First-principles data

compound  space group  system  functional  remark  result
α-alumina  R-3c, #167  pair made of zinc incorporated on the aluminum sublattice and zirconium incorporated on the aluminum sublattice, charge 0, atom: Zr with 6 O at 2.03 to 2.07 Å, part of the defect  r2SCAN  -  ground-state q_Bader(Zr) 2.65 e
lone zirconium atom on a free-standing one-layer 1T-TiS2 membrane with two S vacancies, one in each face and as near each other as possible  -  adsorbed state, relaxed  r2SCAN+rVV10  -  QTAIM charge of Zr 1.42 e; μ_Zr (Hirshfeld) 0.11 Bohr magnetons; net spin moment 4 Bohr magnetons; minimum Zr–S separation 2.45 Å; minimum Zr–Ti separation 2.84 Å
zirconium interstitial in amorphous Ti38B25N37  -  geometry-optimized from the largest cavities, site average  r2SCAN  a learned potential made the glass  electrons lost by Zr at the lowest-barrier hop's transition state (Bader analysis) 1.93 e; Bader volume of Zr at the transition state of the easiest hop 12.7 Å^3; local magnetic moment of Zr at the transition state of the lowest-barrier jump 0 Bohr magnetons; shortest interatomic distance to Zr at the saddle point of the minimum-barrier jump 2.14 Å
monoclinic zirconia  P21/c, #14  pair made of chlorine incorporated on the oxygen sublattice and fluorine incorporated on the oxygen sublattice, charge state 0, at the O site coordinated by 3 Zr at 2.05–2.16 Å  r2SCAN  -  net atomic charge from Bader analysis for one Zr atom 3.7 Å from the center of the defect 2.60 e; net atomic charge from Bader analysis for one O atom 4.0 Å from the center of the defect -1.36 e; net atomic charge from Bader analysis for one Zr atom 4.2 Å from the center of the defect 2.50 e; net atomic charge from Bader analysis for one Zr atom 5.0 Å from the center of the defect 2.53 e; net atomic charge from Bader analysis for one O atom 5.6 Å from the center of the defect -1.34 e
zirconium interstitial in amorphous Ni50Zr50  -  geometry-optimized from the largest cavities, site average  r2SCAN  a learned potential made the glass  electrons lost by Zr at the lowest-barrier hop's transition state (Bader analysis) 0.84 e; Bader volume of Zr at the transition state of the easiest hop 17.5 Å^3; local magnetic moment of Zr at the transition state of the lowest-barrier jump 0 Bohr magnetons; shortest interatomic distance to Zr at the saddle point of the minimum-barrier jump 2.48 Å